Computed values

Mo2WCoSi8 [Immm]
functional: revPBE
remark: doubtful: it includes the strain energy of another functional's geometry
excess enthalpy over a mechanical mixture of Cmmm WMoSi4 and Cmmm CoMoSi4: -15.01 meV/atom